First-principles data

Cs-Mg-Bi compound CsMgBi (space group P4/nmm)
functional: TM
directional harmonic mean hole mass ⟨1/mh*⟩⁻¹: 0.405 m_e

TaNi4P2 (space group P42/mnm), neutral P vacancy, 28-atom cell, from the pure elements
functional: DFT (PBEsol)
formation energy: 3.61 eV

Sr-Ca compound Sr5Ca2 (space group C2/m)
functional: r2SCAN meta-GGA
electronic density of states near the Fermi level (within about 0.4 eV): 1.173 states/eV per atom

Ti-Ta-Ru-Co compound Ti3Ta2Ru4Co (space group P4mm)
functional: DFT (PBEsol)
ΔEf: -0.50 eV per atom

Cu2GeTe3 (space group Imm2), Cd substituting for Cu, 25% Cd
functional: r2SCAN meta-GGA
cell parameter a: 4.546 Å
cell length b: 12.79 Å
lattice parameter c: 5.898 Å
average nearest-neighbor distance at the 4-coordinate dopant site: 2.836 Å
relative change in volume per atom: 6.549 %

(100)-oriented ordered AlP0.5As0.5 surface (space group Pca21), film thickness 3.4 Å
functional: DFT (PBEsol)
IP: 5.76 eV

Fe-Pt-Pd compound Fe4PtPd3 (space group Cmmm)
functional: r2SCAN meta-GGA
electronic density of states near the Fermi level (within about 0.4 eV): 0.599 states/eV per atom
spin polarisation near the Fermi level: -56.97 %
largest single-site spin moment (m_max): 3.174 μB

Fe-Ga compound Fe3Ga2 (space group R-3m), (11-20) facet, film thickness 8.1 Å
functional: vdW-DF-cx
remark: doubtful: it includes the strain energy of another functional's geometry
E_surf: 2.18 J/m2

Ba-Sr-Pd compound BaSr3Pd (space group I4mm), (100) facet, film thickness 9.1 Å
functional: r2SCAN meta-GGA
E_surf: 0.39 J/m2

Zr2TiSn2Se10 (space group C2/m), neutral Se vacancy (next to 2 Ti and 1 Zr), 30-atom cell
functional: HSE06+D3(BJ)
calculated largest gap near EF: 1.014 eV
calculated energy separation between the highest filled and lowest empty states: 0.104 eV

Au4Ga3Sb3 (gold gallium antimonide) (space group P3m1), Au-site Ag (Ag(Au)) (site 3 of 4), 1-in-12 replacement
functional: optPBE-vdW
electronic density of states near the Fermi level (within about 0.4 eV): 0.374 states/eV per atom

Pd-Ni-Cu compound PdNi4Cu3 (space group P2/c), Pd-site Pt (Pt(Pd)), 1-in-4 replacement
functional: WC
remark: doubtful: the average over energy may be far from the value at the Fermi level itself, and can even change the other way
spin polarisation near the Fermi level: -42.08 %

Ta-Co compound TaCo (space group P63/mmc), (10-10) facet, film thickness 12.9 Å
functional: mBEEF
remark: doubtful: it includes the strain energy of another functional's geometry
E_surf: 2.90 J/m2

Ba2Si (space group Pnma), (001) surface, 5.0 Å film
functional: HSE12s
remark: doubtful: the gap is so narrow that the bands may be crossed or inverted
calculated energy gap: 0.04 eV

Zr-Ir-Pt-Ag compound Zr4IrPt7Ag4 (space group C2/m), dopants close together
functional: r²SCAN+SOC
remark: doubtful: it includes the strain energy of another functional's geometry
pair interaction energy (negative = attractive): 0.003 eV

T′-phase lanthanum cuprate, O-site C (C(O)) (6-fold site), 1-in-20 replacement
functional: SG4
electronic density of states near the Fermi level (within about 0.4 eV): 0.229 states/eV per atom

In6TeS2Se3 (space group Cm)
functional: r²SCAN+D3(BJ)
atomic volume: 29.7 Å^3/atom

Sr-Ca compound Sr8Ca (space group I4/mmm), (001) facet, film thickness 5.9 Å
functional: HISS
calculated energy gap: 0.00 eV

hcp titanium, substitutional Cd (Cd(Ti)), 1-in-36 replacement
functional: r2SCAN meta-GGA
cell parameter a: 2.935 Å
lattice parameter c: 4.656 Å
average nearest-neighbor distance at the 12-coordinate dopant site: 2.929 Å
relative change in volume per atom: 0.387 %

baddeleyite-type TaNO, Ta-site Te (Te(Ta)), Te doping level: 6.25%
functional: r2SCAN meta-GGA
cell parameter a: 4.988 Å
cell length b: 5.045 Å
lattice parameter c: 5.199 Å
average nearest-neighbor distance at the 7-coordinate dopant site: 2.135 Å
relative change in volume per atom: 0.817 %

(110)-oriented Ag2BiSbSe4 surface (space group Imma), film thickness 5.7 Å
functional: HSE12s
calculated energy gap: 1.72 eV

V2PtSi2 (vanadium platinum silicide) (space group P4/mbm), (100) facet, film thickness 12.4 Å
functional: r2SCAN meta-GGA
remark: doubtful
total magnetic moment per atom: 0.32 Bohr magnetons per atom

ordered Sr4.5Ca0.5Si3 (space group C2/m), neutral Sr vacancy defect (v(Sr)) (site 2 of 3), cell size N_atoms = 32
functional: DFT (PBEsol)
avg. 1NN radial relaxation around the defect (+ outward, − inward): 0.139 Å
maximum host-atom displacement: 1.015 Å

chromium disulfide (space group R3m), 2D slab, 1L
functional: HISS
calculated minimum direct band gap: 1.138 eV
directional harmonic mean hole mass ⟨1/mh*⟩⁻¹: 0.511 m_e

ordered Zr0.75Ti0.25SSe, 2D slab
functional: r2SCAN meta-GGA
remark: doubtful: it includes the strain energy of another functional's geometry
mixing enthalpy ΔH_mix with respect to TiSSe and ZrSSe in the same 2D structure: 14.77 meV/atom

Y3AlN (yttrium aluminum nitride) (space group Cmcm)
functional: DFT (PBEsol)
ΔEf: -0.91 eV per atom

Rb2CaBr4 (rubidium calcium bromide) (space group C2/m), (001) facet, film thickness 8.1 Å
functional: HLE17
IP: 6.91 eV

Ti4AuC2As (space group P-6m2), neutral As on the Au site (As(Au)), cell size N_atoms = 32
functional: r2SCAN meta-GGA
avg. 1NN radial relaxation around the defect (+ outward, − inward): -0.004 Å
maximum host-atom displacement: 0.030 Å

In3GaP2Sb2 (space group Pm)
functional: r2SCAN meta-GGA
cell parameter a: 7.486 Å
cell length b: 4.322 Å
lattice parameter c: 7.564 Å

Zr6PtGe2 (space group P31m)
functional: DFT (PBEsol)
electronic density of states near the Fermi level (within about 0.4 eV): 0.959 states/eV per atom

RuGeSi (space group P4/nmm), (001) surface, 10.7 Å film
functional: r²SCAN+SOC
calculated energy gap: 0.00 eV

V-Ir compound VIr2 (space group I41/amd), (001) facet, film thickness 5.8 Å
functional: DFT (PBEsol)
E_surf: 3.70 J/m2